First-principles data

- PdAg (Pm): DFT (PBEsol) average Pd-site bond length (12 nearest neighbors) 2.792 Å
- PdCo (C2/m, No. 12): DFT (PBE) average Pd-site bond length (12 nearest neighbors) 2.683 Å